Simulation summary

## AuInS2 (P3m1)
PBE+D3(BJ) results
remark: doubtful: it includes the strain energy of another functional's geometry
heat of formation: -0.27 eV per atom

## HfCoPt2Si4 (Pm)
DFT (r2SCAN) results
electronic DOS in a window of about ±0.2 eV centered on the Fermi energy: 0.400 states/eV per atom